First-principles data

1. ReMo2WS8 (Pmm2, #25), neutral S-on-Mo antisite defect (site 1 of 2), 24-atom supercell, referenced to the pure elements: rev-vdW-DF2 defect formation energy 4.48 eV